r2SCAN+rVV10 predicts that the reaction Nb-O + HF → Nb-F + H-O of one molecule with one Nb-O bond in amorphous phase of Nb2O5 (a single 1.88 Å bond, picked for its low product energy, between the attacked Nb (bound to 5 O) and the leaving O (bound to 2 Nb, bond angle 99°)) (remark: this method missed its lab check on reaction energies; a learned potential made the glass; other bonds change too; the search is unsure in glasses with a metal; the molecule splits at another bond first; the attacked bond doesn't fully break) has a Gibbs energy of reaction Δ_rG (25 °C, all partial pressures 1 bar) of -1.17 eV, a Gibbs energy of reaction Δ_rG (400 °C, all partial pressures 1 bar) of -0.57 eV and a Gibbs energy of reaction Δ_rG (900 °C, all partial pressures 1 bar) of 0.22 eV.

r2SCAN predicts that an O atom (bonded to 1 In and 2 Ga; 3.29 Å from the defect) at interstitial H (charge -1; as a hydroxyl; nearest metals Ga at 2.4 Å, In at 2.8 Å, Ga at 2.9 Å, Ga at 3.1 Å and Ga at 3.4 Å) in amorphous In-Ga-O with In:Ga = 1:2 (remark: such values missed their lab check; a learned potential made the glass; metals trap two of the electrons, and in HSE06 such forms are almost never as stable as charge +1) has a C_Q(¹⁷O) of 5.23 MHz and an asymmetry parameter η of the electric field gradient tensor of 0.34.

r2SCAN ΔSCF on r2SCAN+rVV10 geometries gives a Ti atom (in C6H18N3Ti; bonded to 3 N, and to 2 O of the surface) of the adsorbed product of the step Ti(NMe2)4 → Ti(NMe2)3* + NMe2* on W(110) with one threefold-site O atom per two top-layer W atoms (2×1 periodicity) (adsorbed at a surface density of 0.88 × 10¹⁴ per cm²) (remark: its lab check passed, but had no case like this; its calibration, in a metal, may not carry over; the product may have lower forms; less sure for a transition metal in a compound) an E_B(Ti 2p3/2) (E_F = 0, calibrated to one experimental line) of 455.33 eV.

r2SCAN gives an O atom (bonded to 3 Ga; 2.82 Å from the defect) at interstitial H (charge -1; as a hydroxyl; nearest metals Zn at 2.4 Å, Zn at 2.5 Å, Ga at 2.6 Å, Zn at 2.7 Å and Ga at 2.9 Å) in amorphous Ga-Zn-O with Ga:Zn = 1:1 (remark: such values missed their lab check; a learned potential made the glass; metals trap two of the electrons) a C_Q(¹⁷O) of 5.84 MHz and an asymmetry parameter η of the electric field gradient tensor of 0.49.